DFT results

a-HfO2 (6.7 F/nm²), surface Hf atom (bonded to 3 O and 3 F, and to O of the adsorbate; 2.5 Å below the adsorbate-free surface's top heavy atom) beside reacted acetic acid (split into C2H3O2 (on Hf) and H (on O)), coverage 0.84 per nm²; r²SCAN+rVV10 (remark: one small patch, and a learned potential made the glass; the surface is metastable, as it has a lower form; other products may be lower); shortest bond length Hf-O 2.02 Å; longest bond length Hf-O 2.17 Å; shortest bond length Hf-F 2.11 Å; longest bond length Hf-F 2.25 Å; bond length Hf-O (to the adsorbate) 2.13 Å